{"formula": "C", "sg": "Fd-3m", "case": "under a constant hydrostatic pressure of 8 GPa, in tension along [100], other stresses relaxed, stress and strain counted from the hydrostatic state", "xc": "r2SCAN", "strain enthalpy at 45% tensile strain [meV atom⁻¹]": 2592.5}